Crystal	Space group	Case	Method	Remark	Result
gas-phase reaction HfCl3(OtBu) → HfCl3(OH) + Me2C=CH2	-	-	ωB97M-V//PBE0-D3(BJ) in PySCF	not checked against measurements	ΔH^‡(298 K), single step 207.6 kJ/mol
amorphous InGaZnO4 (cooled at 3 K/ps)	-	Zn atom (bonded to 4 O; 2.81 Å from the defect) at interstitial H (charge -1; as a hydroxyl; nearest metals In at 2.5 Å, Zn at 2.6 Å, In at 2.6 Å, Ga at 2.8 Å and Zn at 2.8 Å)	DFT-r2SCAN	not checked against measurements; a learned potential made the glass; it may ionize in a larger cell; metals trap two of the electrons, and in HSE06 such forms are almost never as stable as charge +1; without the cell's charged background, about 0.2 eV higher per unit of positive charge; with the core hole its sign may differ	initial-state Zn 1s core-level binding energy shift relative to the Zn average in the defect-free film 0.42 eV; Zn 1s BE shift (initial state only, same atom, defective minus pristine) 0.12 eV
aqueous reaction H3PO4 + Si(OH)3(OSi(OH)2(NHSiH3)) → SiH3(NH2) + Si(OH)2(OSi(OH)3)(OP(O)(OH)2)	-	1 mol dm⁻³ in pure water, undissociated forms, no explicit solvent	DLPNO-CCSD(T)/CBS//B3LYP-D4 plus ωB97M-V/SMD solvation	checked against only a few measurements	reaction free energy at 25 °C -38.4 kJ/mol
wurtzite GaN with Y on 16.7% of the cation sites	-	(0001) film at -2% biaxial strain, one quasi-random Ga40Y8N48 cell, uniform polarization reversal through the layered hexagonal structure	DFT-PBEsol	not checked against measurements	polarisation switching barrier 498.4 meV per formula unit; total energy change on polarization reversal with the dopant configuration frozen 3.8 meV per formula unit
(0001)-oriented β-Si3N4 with surface concentrations of 6.0 × 10¹⁴ NH2/cm² and 6.0 × 10¹⁴ NH/cm²	-	B atom (bonded to 3 Cl, and to N of the surface) of intact adsorbed BCl3, surface concentration Γ = 0.67 nm⁻²	HSE06 ΔSCF on r²SCAN+rVV10 geometries	its lab check passed, but had no case like this	B 1s BE (vs. E_vac of the adsorbate-free surface, one-point calibration to experiment) 196.46 eV
the reaction CF3C(O)CO* → CF3CO* + CO* on Rh(211)	-	-	RPBE//rev-vdW-DF2	-	intrinsic activation energy of the surface step, from the adsorbed reactant 0.58 eV
HexSH adsorbed on α-cristobalite SiO2(101) with 4.9 single silanols per nm²	-	coverage 0.61 per nm², intact	rev-vdW-DF2//r²SCAN+rVV10	the same calculation in r2SCAN+rVV10 missed its lab check	adsorption energy, negative when adsorption is favourable -0.75 eV
Mg atom inserted into amorphous LaAlO3	-	E_F halfway between the valence and conduction band edges	r²SCAN+rVV10 on r²SCAN geometries	not checked against measurements; a learned potential made the glass	thermodynamically stable charge state 2 e
gallium phosphide GaP	F-43m	substitutional Y solute on the Ga site at a coherent (111) twin boundary, rotational twin, 0 charge state, energy at its bulk site set to zero	PBEsol on rescaled r²SCAN geometries (VASP)	not checked against measurements	site energy E_site in hexagonal (ABA) stacking at a distance of 1.2 Å from the central plane of the fault in the anion-face direction -0.058 eV; E_site at d = 2.0 Å from the fault center (cation-face side, cubic layer) -0.111 eV
C	Fd-3m	vacancy of C, charge -1, spin 3/2, about Td symmetry, nucleus: C with 4 C at 1.54 to 1.55 Å, 2.44 Å from the atom with the most spin, mean of 12 alike	r²SCAN on HSE06 geometries	-	net unpaired spin inside the atomic Voronoi polyhedron 0.034 electrons
reaction OsOCl2(g) → OsCl2(g) + O(g)	-	-	r²SCAN-D4//ωB97X-D3(BJ)	not checked against measurements	bond dissociation energy at 0 K 6.22 eV
gaseous ZnCl2(PMe3)⁺	-	doublet, in loosely held pieces, cation of: dichloro(trimethylphosphine)zinc	ωB97X-D3(BJ)	-	Zn-Cl distance (min.) 2.066 Å; Zn-P internuclear distance 5.880 Å
isolated neutral Be–Cr atom pair	-	different orbitals for different spins, lowest state found	scalar-relativistic Hartree-Fock	unlike r2SCAN's	difference between the numbers of majority- and minority-spin electrons at 1.2 Å 4; difference between the numbers of majority- and minority-spin electrons at 1.6 Å 6
gaseous Al(CH3CH(CH2)CH3)3	-	10 Pa in 100 Pa of N2	unimolecular rate theory on CCSD(T)//PBE0-D3(BJ)	the same calculation in ωB97M-V missed its lab check on main-group rates	log₁₀ of the overall single-step unimolecular decomposition rate (s⁻¹) at 100 °C -2.3; log₁₀ of the overall single-step unimolecular decomposition rate (s⁻¹) at 200 °C 1.1; log₁₀ of the overall single-step unimolecular decomposition rate (s⁻¹) at 300 °C 3.3; log₁₀ of the overall single-step unimolecular decomposition rate (s⁻¹) at 400 °C 4.9; temperature where the summed rate of all one-step unimolecular decomposition channels equals 0.01 s⁻¹ 110 °C
reaction Al(acac)(CH3)2* → Al(acac)(CH3)* + CH3* on Al/Rh-terminated RhAl(110)	-	acac: acetylacetonate	RPBE//rev-vdW-DF2	the saddle has no imaginary mode on a rigid slab; an earlier saddle may be higher	transition-state level on the energy profile, with the gas-phase reactant as zero 1.07 eV
isolated neutral Ar–Tc atom pair	-	energetically most favorable electronic state identified	scalar-relativistic r²SCAN	-	relative energy E_rel of the second-lowest vs. the lowest electronic configuration found at 0.9 Å 0.95 eV; relative energy E_rel of the second-lowest vs. the lowest electronic configuration found at 1 Å 0.27 eV; relative energy E_rel of the second-lowest vs. the lowest electronic configuration found at 1.1 Å 0.81 eV; relative energy E_rel of the second-lowest vs. the lowest electronic configuration found at 1.2 Å 0.07 eV; relative energy E_rel of the second-lowest vs. the lowest electronic configuration found at 1.3 Å 0.52 eV; relative energy E_rel of the second-lowest vs. the lowest electronic configuration found at 1.4 Å 0.59 eV
the gas-phase dissociative electron attachment e⁻ + SiCl(SH) → SiCl⁻ + SH	-	-	r²SCAN-D4//ωB97X-D3(BJ)	not checked against measurements	E_th (thermochemical, 0 K) 2.24 eV
O vacancy near the monoclinic-HfO2(001)/amorphous-SiO2 interface	-	6.0 Å into the amorphous SiO2 from interface 1, total charge 0, reaction: Si-Si + a free H atom → Si• + H-Si, or a bridge of H	HSE06 + transition-state theory with a kT/h prefactor	one path at one site in one model; not checked against measurements	log10 k_r (s⁻¹, ZPE-corrected, T = 125 °C) 6.8; log10 k_r (s⁻¹, ZPE-corrected, T = 400 °C) 9.5
aluminum nitride AlN	-	Va(N)–H(i) complex, charge -1, spin 1/2, about C1 symmetry, nucleus: Al with 1 H at 1.65 Å and 3 N at 1.94 to 1.96 Å, 3.08 Å from the atom with the most spin, mean of 2 alike	PBEsol on HSE06 geometries	-	²⁷Al quadrupolar coupling constant 8.76 MHz; net unpaired spin inside the atomic Voronoi polyhedron 0.109 electrons
gas-phase ion-pair formation e⁻ + PhNMe2 → C7H8N⁺ (SMILES C[N]c1ccccc1) + CH3⁻ + e⁻	-	parent molecule: N,N-dimethylaniline	r²SCAN-D4//ωB97X-D3(BJ)	not checked against measurements	E_th (thermochemical, 0 K) 10.43 eV
F-doped amorphous In-Zn-O (one F_O, In:Zn = 1:2)	-	-	DFT-HSE06	a learned potential made the glass; not checked against measurements; some sites trap no further electrons; some of its traps are shallow in r2SCAN, and may ionise in a larger cell	standard deviation of the ε(+1/-1) transition level across defect sites 0.41 eV
pristine Ir(111)	-	Si atom (in SiH; bonded to H, and to 3 Ir of the surface) of the adsorbed product of the step SiH2Cl* → SiH2* + Cl* (earlier: SiH2Cl2 dissociates at its bond to Cl), surface concentration Γ = 0.98 nm⁻²	PBEsol ΔSCF on r²SCAN+rVV10 geometries	its lab check passed, but had no case like this; one H had left the Si atom beforehand, which the equation doesn't show; the product may have lower forms	silicon 2p3/2 electron binding energy below the Fermi level after calibration against a single experimental peak 99.63 eV
amorphous Al2O3 with 7.2 F per nm²	-	reaction F* + HfCl4 → Cl* + HfFCl3, 1.11 nm² cell	r²SCAN+rVV10	this method missed its lab check on barriers; a higher saddle may lie on the way; a lower path may exist; one patch of a glass that a learned potential made; other bonds change too; the saddle may be that of another motion; the slab has a lower form	saddle-point energy relative to the isolated reactants -0.73 eV
gaseous Mg(SiMe3)2	-	-	PBE0-D3(BJ)	-	μ 0.00 D; HOMO eigenvalue -5.46 eV; calculated HOMO-LUMO separation 4.40 eV; ZPE 582.4 kJ/mol; standard entropy S° at 298 K 550 J/(mol K); harmonic frequency of the strongest IR band 848 cm-1
gaseous SiHMe2Cl	-	name: chlorodimethylsilane	PBE0-D3(BJ)//ωB97X-D3(BJ)	this method's mean absolute error is over its lab check's limit; the ion is at best metastable	EA_adiab -0.67 eV
gaseous SiF(NMe2)2	-	name: bis(dimethylamido)fluorosilicon	ωB97M-V//ωB97X-D3(BJ)	-	fraction of the vertically ionized orbital outside the occupied free-atom shells 5 %; hole-orbital RMS radius (vertical ionisation) 1.8 Å
pristine Cu(111)	-	reacted GeH4 (split into GeH3 (on Cu) and H (on Cu)), surface concentration Γ = 1.14 nm⁻²	r²SCAN on r²SCAN+rVV10 geometries	other products may be lower	work function Φ of the adsorbate/substrate system 4.69 eV
amorphous In-Zn oxide (In:Zn = 1:5)	-	O atom (neighbours Zn at 1.95 Å (which has 4 O), Zn at 2.04 Å (5 O), In at 2.15 Å (5 O), In at 2.24 Å (4 O); 2.93 Å from the defect) at an O vacancy holding one H (charge -1; as H on metal; the missing O was bonded to 3 In; nearest metals In at 2.1 Å, In at 2.1 Å, In at 2.3 Å, In at 3.5 Å and Zn at 3.5 Å)	HSE06 ΔSCF on r²SCAN geometries	not checked against measurements; a learned potential made the glass; it may ionize in a larger cell; metals trap two of the electrons, and in HSE06 such forms are almost never as stable as charge +1; without the cell's charged background, about 0.2 eV higher per unit of positive charge	O 1s BE shift vs. mean O BE of the defect-free film -0.45 eV
HI adsorbed on Mo(110) precovered with 6.2 I per nm²	-	1.12 nm² cell	optB88-vdW//rev-vdW-DF2	the same calculation in rev-vdW-DF2 missed its lab check on clean surfaces; an adsorbed state may be short-lived	change in adsorption energy relative to the clean surface (positive = weaker binding) 0.61 eV
the gas-phase reaction WO → W + O	-	-	a collision-limit estimate on PBE0-D3(BJ)	not checked against measurements; spin-orbit coupling is treated only roughly; a ground state's spin is unsure	log10(k∞,max/s⁻¹) at 200 °C -55.0; log10(k∞,max/s⁻¹) at 300 °C -42.6; log10(k∞,max/s⁻¹) at 400 °C -33.9
Ru	P63/mmc	freestanding [2-1-10]-oriented nanowire, 0.62 nm in diameter,, 6 atoms in one repeat length	PBEsol on rescaled r²SCAN geometries	this method missed its lab check on elements' work functions	WF 4.56 eV
aqueous half-reaction [Co(OH)(H2O)5]²⁺ + e⁻ ⇌ [Co(OH)(H2O)5]⁺	-	-	ωB97M-V/SMD//B3LYP-D4 with 12 explicit outer waters	the method's mean absolute error on like measurements is 0.19 V	standard half-cell reduction potential versus SHE 1.47 V